Calculated properties

Cu₃AlS₄ [I4̄2m] by MACE-MPA-0 (machine-learned potential) → mean atomic volume 18.4 A^3/atom
CsBaIrH6 [F-43m] by LDA (remark: doubtful: it includes the strain energy of another functional's geometry) → E_f -0.61 eV per atom